DFT results

Crystal	Symmetry	Case	Method	Theoretical largest gap near EF [eV]	Theoretical E_LUMO − E_HOMO [eV]	experiment
monoclinic InVO4	#12	-	B3PW91	4.941	4.941	-
Lu3TaO7	#20	La dopant on a Lu site (7-fold site), 1 in 12	hybrid DFT (HSE06)	5.040	5.040	-
rock-salt KCl	#225	-	DFT-LDA	4.764	4.764	band gap 8.5 eV (rock-salt, approximate)
MgAl2O4 spinel	Fd-3m	Sr substituting for Mg, 1 in 8	DFT (r2SCAN)	5.642	5.642	-